First-principles data

PET-MAD-S 1.6 (machine-learned potential) gives In₂GaAl₂Sb₅ (R3m) a bulk elastic modulus of 46 GPa.

GFN1-xTB (tight binding) gives GaAl₃P₃Sb (Cm) (remark: without LO-TO splitting) a highest-frequency Γ mode without LO–TO splitting of 403 cm⁻¹.